Calculated properties

GGA-PBE gives Ti4CN3 (No. 12) ((010) plane strained biaxially by +2%) a computed electronic band gap of 0.00 eV.